DFT results

- amorphous Al₂O₃ with 7.2 OH groups/nm², surface Al atom (bonded to 5 O, and to N of the adsorbate; 1.9 Å below the adsorbate-free surface's top heavy atom) beside intact adsorbed MeNH2, coverage 0.90 per nm²: PBEsol ΔSCF on r2SCAN+rVV10 geometries (remark: one small patch, and a learned potential made the glass; the surface is metastable, as it has a lower form; its calibration, in a metal, may not carry over) Al 2p3/2 core-electron binding energy (CEBE) from the adsorbate-free substrate's vacuum level on a scale anchored to one measured line 79.45 eV
- reaction CH₃C(C)C(CH₃)O* + O* → CH₃C(C)C(CH₂)O* + OH* on the Ru(0001) surface: harmonic transition-state theory on RPBE//rev-vdW-DF2 (remark: the barrier may be too low, as DFT didn't follow the whole path) log10 of the forward rate constant in site⁻¹ s⁻¹ at 200 °C and unit coverages -2.3, log10 of the forward rate constant in site⁻¹ s⁻¹ at 300 °C and unit coverages 0.2, log10 of the forward rate constant in site⁻¹ s⁻¹ at 400 °C and unit coverages 2.0, log10 of the reverse rate constant in s⁻¹ at 300 °C, per site at unit coverages 7.4
- hydroxylated rutile SnO2(110), with 4.7 terminal OH and 4.7 bridging OH per nm², after replacing 4.7 OH per nm² by Cl, reaction OH(surface) + HCl(g) → Cl(surface) + H2O(g), 1.29 nm² cell: rev-vdW-DF2//r2SCAN+rVV10 (remark: not checked against measurements; sensitive to the slab's thickness) mean energy of reaction for building up this coverage from zero -0.25 eV, incremental reaction energy, averaged from 2.3 per nm² up to this coverage -0.19 eV
- SiC (P63mc), recoiling Si atom, 4H polytype, on one of the polytype's inequivalent sites, bonded to 4 C, 192-atom cell at 0 K, kicked about 3° off [10-10], 17° from pointing at a bonded neighbour, on a line that passes 0.5 Å from the C atom 1.8 Å ahead: r2SCAN molecular dynamics largest single-atom E_kin excluding the struck atom, following a recoil of 11.9 eV 4.5 eV, largest single-atom E_kin excluding the struck atom, following a recoil of 17.2 eV 7.1 eV, largest single-atom E_kin excluding the struck atom, following a recoil of 20.6 eV 8.9 eV, largest single-atom E_kin excluding the struck atom, following a recoil of 22.6 eV 9.9 eV, largest single-atom E_kin excluding the struck atom, following a recoil of 24.8 eV 11.0 eV, largest single-atom E_kin excluding the struck atom, following a recoil of 27.1 eV 12.1 eV
- the (021) twin boundary in monoclinic ZrO2: PBEsol (remark: from thin grains and few k-points, so it can be tenths of an eV off; a lower structure may exist; may depend on the cell's size) calculated bandgap 3.76 eV
- gas-phase dissociative ionization e⁻ + SnCl2(OtBu) → SnCl2 + OtBu⁺ (rearranged) + 2 e⁻: PBE0-D3(BJ)//ωB97X-D3(BJ) (remark: not checked against measurements) 0 K thermochemical threshold energy 7.28 eV
- reaction Mo(N(CH3)2)* → Mo(CH3NCH2)* + H* on Si-terminated Mo3Si(110): RPBE//rev-vdW-DF2 (remark: the barrier may be too low, as DFT didn't follow the whole path) energy barrier for the surface reaction from the adsorbed initial state 0.63 eV
- YAG (Y₃Al₅O₁₂) (Ia3̄d, #230), Ru_Al center, on the 16a site with 6 O neighbours at a mean 1.92 Å, in the growth that favours it most, with chemical potentials relative to the elements of 0 eV for Ru and -5.65 eV for Al: r2SCAN with HSE06 band edges (remark: the defect may not keep this charge in a larger cell; an unsure finite-size correction; not checked against measurements) formation energy at the VBM for charge state +3 -3.38 eV